Calculated properties

| Crystal | Space group | Case | Functional | Result | measured |
|---|---|---|---|---|---|
| hexagonal trilithium antimonide | P63/mmc | - | DFT (r2SCAN) | calculated density 3.00 g cm⁻³; energy above the convex hull of competing phases -94 meV/atom; energy of cohesion 2.56 eV/atom | density = 2.98 g/cm³ (α, Na3As type, X-ray density) |
| Cs2RhF7 | Fmmm | - | DFT (r2SCAN) | calculated density 4.33 g cm⁻³; energy above the convex hull of competing phases 92 meV/atom; energy of cohesion 3.46 eV/atom; N(EF) 0.87 per eV per atom | - |
| Li4Ru5Ge3 | P3m1 | - | DFT (r2SCAN) | calculated density 8.14 g cm⁻³; energy above the convex hull of competing phases 105 meV/atom; energy of cohesion 4.29 eV/atom; N(EF) 0.55 per eV per atom | - |
| AcSnN | C2/m | - | r2SCAN+rVV10 | calculated density 8.15 g cm⁻³; energy above the convex hull of competing phases 5 meV/atom; energy of cohesion 4.93 eV/atom; N(EF) 0.10 per eV per atom | - |
| PtF4 | I41/a | no spin | DFT (r2SCAN) | calculated density 7.24 g cm⁻³; energy of cohesion 3.18 eV/atom | PtF4 (Fdd2): density = 7.08 g/cm³ |
| CsBaF3 | P63/mmc | - | DFT (r2SCAN) | calculated density 3.89 g cm⁻³; energy above the convex hull of competing phases 180 meV/atom; energy of cohesion 4.54 eV/atom | - |
| thallium bismuth diselenide | R-3m | - | r2SCAN+rVV10 | calculated density 8.05 g cm⁻³; energy above the convex hull of competing phases -61 meV/atom; energy of cohesion 3.08 eV/atom | - |
| Ca7La | Im-3m | - | DFT (r2SCAN) | calculated density 2.07 g cm⁻³; energy above the convex hull of competing phases 53 meV/atom; energy of cohesion 2.26 eV/atom; N(EF) 1.64 per eV per atom | - |
| ordered Rb0.5Na0.5InTe2 | P4/nbm | - | r2SCAN+rVV10 | calculated density 5.26 g cm⁻³; energy above the convex hull of competing phases 13 meV/atom; energy of cohesion 2.96 eV/atom | - |
| CsKSn2O3 | R-3m | - | DFT-PBE | calculated density 4.21 g cm⁻³; energy above the convex hull of competing phases 22 meV/atom; energy of cohesion 3.88 eV/atom | - |
| Cr2SiB2 | Pmmn | no spin | DFT (r2SCAN) | calculated density 5.73 g cm⁻³; energy of cohesion 5.08 eV/atom; N(EF) 0.542 per eV per atom | - |
| RbW3Se3 | P63/m | - | DFT (r2SCAN) | calculated density 8.33 g cm⁻³; energy above the convex hull of competing phases 2 meV/atom | - |